Pd<sub>3</sub>BH (R-3c)
functional: DFT-r2SCAN
formation energy per atom: -0.2 eV atom⁻¹